Calculated properties

Calculations on a two-dimensional structure of ordered W0.5Mo0.5S2 (in-plane uniaxial ε = +2%, ⊥ shortest lattice translation) with DFT-r2SCAN yield an E_vac − E_VBM of 5.94 eV. With SCAN, we obtain for SbFeO2F2 in #15 a theoretical smallest valence-to-conduction band gap at the same k-point of 1.241 eV. Calculations on Cr3SiP in #113 with DFT-PBEsol yield a theoretical energy gap of 0.00 eV. Calculations on Ba2BiTaO6 in #25 (lattice parameters set to Pb2BiTaO6 values) with DFT-PBE (remark: doubtful) yield a directionally averaged hole effective mass (harmonic mean) of 1.063 m₀.